Simulation summary

With HSEsol, we obtain for K3RbCd2Cl4Br4 (space group Amm2) (remark: doubtful: it includes the strain energy of another functional's geometry) a formation energy referenced to the I4/mmm phases of Rb2CdCl2Br2 and K2CdCl2Br2 of 0.635 meV/atom.